Simulation summary

We ran r²SCAN+rVV10 on an unsupported (010) nanosheet comprising 6 cationic layers of m-ZrO2 (P21/c) (with 1 HF taken up on each face per 27 Å² cell) (remark: not checked against measurements) and found that its mean d(M–F_2c) at the surface is 2.12 Å, its mean Bader charge qB of μ_2-F at the surface is -0.76 e, its mean d(M–O_2c) at the surface is 2.01 Å, its mean Bader charge qB of μ_2-O at the surface is -1.23 e, its mean d(M–O_3c) at the surface is 2.15 Å and its mean Bader charge qB of μ_3-O at the surface is -1.32 e. When a polar o-phase (Pca21) HfO2 (001) film with 3 layers of metal ions and vacuum on both sides (polar axis c, with 1 × (F⁻ added on the positive face and O replaced by F on the negative face) per 26 Å² cell) is calculated with r²SCAN+rVV10 (remark: not checked against measurements), the mean cation–F bond length for 2-coordinate F on the positively polarized surface is 2.24 Å, the mean Bader charge qB of μ_2-F at the surface on the positive side of the polarization is -0.78 e, the mean cation–O bond length for 2-coordinate O on the positively polarized surface is 2.01 Å, the mean Bader charge qB of μ_2-O at the surface on the positive side of the polarization is -1.29 e, the mean cation–O bond length for 3-coordinate O on the positively polarized surface is 2.10 Å and the mean Bader charge qB of μ_3-O at the surface on the positive side of the polarization is -1.26 e. When a free-standing (001) slab of tetragonal (P42/nmc) Hf0.5Zr0.5O2 with 4 cation layers (indexed on a 3.6 × 3.6 × 5.2 Å cell, Hf and Zr in alternate planes, with 2 × (O replaced by 2 F) on each face per 26 Å² cell) is calculated with r²SCAN+rVV10 (remark: not checked against measurements; the film left that phase as it relaxed, and what it became depends on the search), the mean d(M–F_2c) at the surface is 2.13 Å and the mean Bader charge qB of μ_2-F at the surface is -0.73 e.